{"compound": "Cs2Mo3O9(TeO3)", "space_group": "P63", "method": "r²SCAN", "B/G": 2.06, "longitudinal sound velocity [km s⁻¹]": 3.99, "S-wave velocity VS [km s⁻¹]": 2.17, "average sound velocity [km s⁻¹]": 2.42, "θ_Debye [K]": 284, "amorphous limit of the lattice thermal conductivity [W/m·K]": 0.72}